Computed values

amorphous In-Ga-Zn oxide (In:Ga:Zn = 3:2:1), In atom (bonded to 6 O; 3.82 Å from the defect) at an O vacancy holding two H (charge 0; as two H on metals; the missing O was bonded to 1 In and 2 Ga; nearest metals Ga at 2.1 Å, In at 2.1 Å, Ga at 2.4 Å, Ga at 3.2 Å and In at 3.7 Å); r²SCAN (remark: not checked against measurements; a learned potential made the glass; with the core hole its sign may differ); initial-state In 1s core-level shift (CLS) from the mean In binding energy in the defect-free film: 0.00 eV; initial-state ΔBE(In 1s) vs. the same atom without the defect: 0.09 eV